Calculated properties

SnZr3CGe3 [P3m1]
functional: PBEsol
formation energy: 0.2 eV per atom

intermetallic BaCu2Ga [R-3m, no. 166]
functional: PBEsol
formation energy: -0.2 eV per atom

TiPt [Cmcm]
functional: PET-OMat-S (machine-learned potential)
formation energy: -0.9 eV per atom

HfTi2Zn [P4/mmm]
functional: TM
formation energy: -0.1 eV per atom

Ba4Cu [Pm-3m]
functional: vdW-DF-C09
formation energy: 0.2 eV per atom

TiNb2AlC2 [P3m1]
functional: r²SCAN
formation energy: -0.8 eV per atom

LiThNS [R-3m]
functional: optPBE-vdW
formation energy: -1.9 eV per atom

intermetallic Fe2Co3Pt [P4mm, no. 99]
functional: PBEsol
remark: doubtful: it relaxed to a cell whose proportions differ from the given one's by over 8%
formation energy: 0.0 eV per atom

BSi2As [I-42d, no. 122]
functional: optB88-vdW
remark: doubtful: it includes the strain energy of another functional's geometry
formation energy: 0.0 eV per atom

lanthanum nickel bismuth carbide LaNi2BiC [Cmcm, no. 63]
functional: LDA
remark: doubtful: it includes the strain energy of another functional's geometry
formation energy: -0.2 eV per atom

ordered Sc0.5In0.5N [P-3m1, no. 164]
functional: PET-OMAD-S (machine-learned potential)
formation energy: -1.0 eV per atom

Ga2SSe2 [I41md, no. 109]
functional: r2SCAN+D4
remark: doubtful: it includes the strain energy of another functional's geometry
formation energy: -0.7 eV per atom

potassium aluminum silicide KAlSi [P-6m2, no. 187]
functional: PBEsol+D3(BJ)
formation energy: 0.0 eV per atom

cesium gold hydride CsAuH3 [I4/mmm, no. 139]
functional: PBEsol
formation energy: -0.2 eV per atom

LuSbO4 [I41/a, no. 88]
functional: r2SCAN+D3(BJ)
formation energy: -2.6 eV per atom

YAgO2 [C2/m]
functional: MACE-MPA-0 (machine-learned potential)
formation energy: -2.4 eV per atom

Pt2CuLi [Fm-3m]
functional: LDA
formation energy: -0.3 eV per atom

MgCd2SSe2 [P3m1, no. 156]
functional: TPSS
formation energy: -0.8 eV per atom

intermetallic InGa2 [R-3m, no. 166]
functional: PBEsol
formation energy: 0.1 eV per atom

intermetallic Nb3Ru2Cu [P4/mmm, no. 123]
functional: OFR2
remark: doubtful: it includes the strain energy of another functional's geometry
formation energy: -0.1 eV per atom

barium zirconium oxide BaZrO3 [P63/mmc, no. 194]
functional: optB86b-vdW
remark: doubtful: it includes the strain energy of another functional's geometry
formation energy: -3.5 eV per atom
expt.: BaZrO3 (Pm-3m): formation enthalpy = -1779.5 kJ/mol, or -3.6886 eV/atom (298 K)

Ti2IrCo5 [Amm2]
functional: HSE06
formation energy: 0.1 eV per atom

InGa2PSb2 [I-4m2, no. 119]
functional: PBEsol
formation energy: -0.1 eV per atom

CuAu-ordered AgInSe2 [P-4m2, no. 115]
functional: PBEsol
formation energy: -0.4 eV per atom
expt.: AgInSe2 (I-42d): formation enthalpy = -241.8 kJ/mol

MgZrRu4 [F-43m]
functional: LDA
formation energy: -0.1 eV per atom

magnesium aluminum gallium oxide MgAlGaO4 [Cmc21, no. 36]
functional: HSE06
formation energy: -2.6 eV per atom

tetradymite-type Hf2PTe2
functional: rVV10
formation energy: -1.0 eV per atom

GaAlS2Se [Cm, no. 8]
functional: rSCAN
remark: doubtful: it includes the strain energy of another functional's geometry
formation energy: -1.0 eV per atom

ordered FrCs1.5Rb0.5H3 [Cm, no. 8]
functional: PBEsol
formation energy: -0.2 eV per atom

ordered Hg0.5Mg0.5S [P3m1, no. 156]
functional: PET-OMAD-S (machine-learned potential)
formation energy: -0.8 eV per atom

Y2ZnNiB2N2 [P-4m2, no. 115]
functional: r²SCAN
formation energy: -1.1 eV per atom

HfTaCSb [P-6m2, no. 187]
functional: r2SCAN+D3(BJ)-ATM+SOC
formation energy: -0.7 eV per atom